Simulation summary

compound, space group, case, method, remark, result
"Ta-substituted 2H-WS2 (P63/mmc, 4.17% of W replaced, N_Ta = 7.7×10²⁰ cm⁻³)", -, "bulk layered crystal, periodic array of neutral dopants, at the undoped r2SCAN+rVV10 lattice, site symmetry -6m2", r2SCAN+rVV10, not checked against measurements, average Ta nearest-neighbor distance 2.441 Å; shift of Ta away from its nominal lattice site 0.00 Å; mean radius R_1 of the replaced atom's first coordination shell in the dopant-free host 2.409 Å
amorphous Si3N4 with NH2 and NH surface densities of 4.3 and 4.3 nm⁻², -, "etch step (*N)SiF3 + HCl(g) → *NH + SiClF3(g) (HCl breaking the last Si-N back bond; once the site has reacted with 2 HF), at the silicon atom originally bound to fluorine at 1.58, 1.58 and 1.58 Å and to nitrogen at 1.67 Å, with the 1.67 Å bond being cleaved, 1.16 nm² slab model", RPBE//r2SCAN+rVV10, "not checked against measurements; its edge-sharing tetrahedra may be unusually reactive; one patch of a glass that a learned potential made; one site of one small amorphous model; the surface is metastable, as it has a lower form", net energy change from isolated reactants to isolated products -0.04 eV; reaction energy from separated reactants to adsorbed products 0.18 eV; energy required to desorb the volatile reaction product -0.22 eV
diamond cubic Si, Fd-3m, "substitutional Cd, charge +1, spin 3/2, about Td symmetry, nucleus: Si with 4 Si at 2.33 to 2.36 Å, 3.89 Å from the atom with the most spin, mean of 12 alike", r2SCAN on HSE06 geometries, -, integrated spin magnetization in the atom's Voronoi volume 0.031 electrons
(0001)-oriented α-Al2O3 with a hydroxylated surface (15.3 bridging OH sites/nm²), -, "loss peak (mostly the O-H stretch of OH bonded to two Al; the lower in wavenumber of 2 such) in the infrared difference spectrum (after less before, reacting groups only, field normal to the surface, 20 cm-1 line width) of the step O-H* + SiMe3Cl → O-SiMe3* + HCl, slab model with a cell area of 1.4 nm²", r2SCAN+rVV10, such values missed their lab check in r2SCAN+rVV10; the product may have lower forms, harmonic vibrational frequency 3806 cm-1
Ga2O3 (amorphous), -, "H atom (neighbours Ga at 1.62 Å (which has 4 O), Ga at 1.96 Å (4 O); nearest O at 2.41 and 2.41 Å) at interstitial H (charge -1; as H on metal; nearest metals Ga at 1.6 Å, Ga at 2.0 Å, Ga at 2.7 Å, Ga at 2.8 Å and Ga at 3.2 Å)", HSE06 on r2SCAN geometries, "such values missed their lab check, which had only other elements; a learned potential made the glass; usually not the lowest form at this charge", ²H quadrupole coupling constant C_Q 0.052 MHz; asymmetry parameter of the nuclear quadrupole interaction 0.60
the reaction RhCl(PF3)2* + AlCl2* → Rh(PF3)2* + AlCl3* on Al/Rh-terminated RhAl(110), -, -, optB88-vdW//rev-vdW-DF2, this method puts whole depositions too far uphill, "reaction energy E_rxn, non-interacting separate adsorbates -0.74 eV"
third TS of H2SO4-promoted hydrolytic Si–N bond scission in aqueous Si(NHSiH3)2(OH)-NHSiH3 (a molecular model of silicon nitride), -, "3 further explicit waters, etchant at 1 mol/L, its parts already together, associative path; at this point: 2 H transfers", ωB97M-V/SMD//B3LYP-D4, -, bond order (Wiberg) of the Si–N linkage to the departing fragment 0.53; IAO-derived charge of the silicon center 1.76 e; net atomic charge of the leaving N from IAO population analysis -0.94 e
gas-phase reaction Si(CH3)3(OCH3) + Si(NH2)4 → Si(CH3)3(NH2) + Si(NH2)3(OCH3), -, second reactant: a molecular model of an amino group; surface modeled: silicon nitride, r2SCAN-D4//ωB97X-D3(BJ), not checked against measurements, enthalpy change of the reaction at 298 K 3.3 kJ/mol
bare Mo(110) slab, -, "reaction Ru(tmm)(CO)3 → Ru(tmm)(CO)2* + CO* (Ru(tmm)(CO)3 = tricarbonyl(trimethylenemethane)ruthenium) at a full inhibitor layer of (dimethylamino)trimethylsilane (bound by SiMe3(NMe2) → SiC5H14N* + ½ H2; 2.0 per nm²), less one molecule per cell,, 1.54 nm² periodic slab model", rev-vdW-DF2//r2SCAN+rVV10, not checked against measurements, "ΔE, separated reactants → adsorbed products -4.63 eV"
clean (110) facet of In0.5Ga0.5As, -, "etch step HF(g) → F (on 1 In) + H (on 1 As) (HF splitting its H-F bond, starting over In and As), lateral cell size: 1.46 nm²", r2SCAN+rVV10, the alloy is an ordered stand-in; charges from the smooth valence density, Bader charge of the reacting As atom at the transition state -0.58 e; Bader charge of the reacting In atom at the transition state 0.74 e; Bader charge of the reacting F atom at the transition state -0.75 e; Bader charge of the reacting H atom at the transition state 0.25 e
the 180° domain wall on (21-30) in wurtzite SiC, -, "an IDB* with a kink every 2½ cells, whose step moves those kinks, at -2% biaxial strain across the polar axis", HSE06 on r2SCAN+rVV10 geometries, not checked against measurements, σ_DW 601.8 mJ/m²; activation energy per unit area for moving the entire domain wall one step 432.5 mJ/m²
pre-reactive complex in the gas-phase reaction of Si(OCH3)3(CH2CH2CH3) with HOSiH2OSiH2OH to give Si(OCH3)2(CH2CH2CH3)(OSiH2OSiH2OH) and CH3OH, -, singlet; path: proton relay through the neighboring OH; second reactant: a molecular model of a pair of neighbouring silanols; surface modeled: silica, PBE0-D3(BJ)//ωB97X-D3(BJ), not checked against measurements, "H_rel (298 K, separated reactants as zero) -61.3 kJ/mol"